When monoclinic Zr2IrNiGe4 (Pm) is calculated with DFT-PBEsol, the E_form is -0.51 eV/atom.

We ran DFT-r2SCAN on tetragonal Y2Ag5Si2 (P4/mmm) and found that its E_form is -0.23 eV/atom.

We ran DFT-HSE06 on tetragonal TaRh (P4/mmm) (remark: doubtful: it includes the strain energy of another functional's geometry) and found that its E_form is -0.62 eV/atom.

When tetragonal NbRu5Si4 (P4/mmm) is calculated with DFT-PBEsol, the E_form is -0.64 eV/atom.

We ran r2SCAN+rVV10 on tetragonal ordered Si0.3Ge0.7 (I-4m2) (remark: doubtful: it includes the strain energy of another functional's geometry) and found that its E_form is 0.01 eV/atom.

We ran DFT-PBEsol on tetragonal Cd3Hg2S4Se (I-4m2) and found that its E_form is -0.44 eV/atom.

When monoclinic Al2Ti2O7 (C2/m) is calculated with SCAN (remark: doubtful: it includes the strain energy of another functional's geometry), the E_form is -3.26 eV/atom.

When monoclinic Ni2Ag3Cu2 (C2/m) is calculated with MACE-MPA-0 (machine-learned potential), the E_form is 0.16 eV/atom.

When monoclinic PbGe3Te4 (Pm) is calculated with revTPSS (remark: doubtful: it includes the strain energy of another functional's geometry), the E_form is -0.15 eV/atom.

When tetragonal iridium disulfide (P4_2/mnm) is calculated with MACE-MPA-0 (machine-learned potential), the E_form is -0.20 eV/atom. Measurements on IrS2 (Pnma) find a formation enthalpy of -138 kJ/mol.

When orthorhombic Ca4ZnCu5Sn2 (Amm2) is calculated with DFT-HSE06 (remark: doubtful: it includes the strain energy of another functional's geometry), the E_form is -0.29 eV/atom.

We ran vdW-DF-cx on hexagonal Mo2AlN (P6_3/mmc) (remark: doubtful: it includes the strain energy of another functional's geometry) and found that its E_form is -0.41 eV/atom.

When orthorhombic GeSeTe (Immm) is calculated with rVV10, the E_form is -0.07 eV/atom.

When tetragonal CsAgBr2I (I4/mmm) is calculated with MACE-MPA-0 (machine-learned potential), the E_form is -1.00 eV/atom.

When HfCrNb2C4 (C2/m) is calculated with DFT-PBEsol, the E_form is -0.49 eV/atom.

When HoBi2O4I (P4/mmm) is calculated with MACE-MPA-0 (machine-learned potential), the E_form is -2.11 eV/atom.

We ran MACE-MPA-0 (machine-learned potential) on orthorhombic Sr2Co3Ag4 (Fmmm) (remark: not the ground state) and found that its E_form is 0.11 eV/atom.

When tetragonal SrMg2Hg2 (I4/mmm) is calculated with MS-PBEl, the E_form is -0.47 eV/atom.

When monoclinic Hg8SeS3Te4 (C2) is calculated with DFT-HSE06 (remark: doubtful: it includes the strain energy of another functional's geometry), the E_form is -0.24 eV/atom.

When orthorhombic In7Ge5 (Pmm2) is calculated with PET-MAD-S 1.6 (machine-learned potential), the E_form is 0.24 eV/atom.

When cubic PuRh3 (Pm-3m) is calculated with SevenNet-l3i5 (machine-learned potential), the E_form is -0.19 eV/atom. Measurements on it find a formation enthalpy of -198 kJ/mol (298 K, Knudsen effusion mass spectrometry).

We ran DFT (LDA) on trigonal Sn3SeS3Te2 (P3m1) (remark: doubtful: it includes the strain energy of another functional's geometry) and found that its E_form is -0.28 eV/atom.

When tetragonal CaIr2In2 (I4/mmm) (initial structure: Fmmm) is calculated with DFT-r2SCAN, the E_form is -0.41 eV/atom.

When tetragonal La3SnO2 (I4/mmm) is calculated with DFT-r2SCAN, the E_form is -2.46 eV/atom.

We ran DFT-PBEsol on rhombohedral CdHg2Zn2S5 (R3m) and found that its E_form is -0.48 eV/atom.

When SrGeF6 (R-3m) is calculated with SOGGA, the E_form is -3.06 eV/atom.

We ran SevenNet-0 (machine-learned potential) on tetragonal Ba5As2OSe (P4/mmm) and found that its E_form is -1.61 eV/atom.

We ran DFT-HSE06 on ZrTeSe (P1) (P1 order with 58% unlike pairs) (remark: doubtful: it includes the strain energy of another functional's geometry) and found that its E_form is -1.18 eV/atom.

When orthorhombic Sr3Zn6Al3PbGe2 (Fmm2) is calculated with PET-OMat-S (machine-learned potential), the E_form is -0.30 eV/atom.

When monoclinic Gd4SnPTe2 (P2/m) is calculated with SevenNet-0 (machine-learned potential), the E_form is -1.37 eV/atom.

We ran SevenNet-l3i5 (machine-learned potential) on orthorhombic CoAg5 (Cmmm) (remark: not the ground state) and found that its E_form is 0.23 eV/atom.

We ran r2SCAN+rVV10 on tetragonal Sr2CoO2Cl2 (I4/mmm) and found that its E_form is -2.52 eV/atom.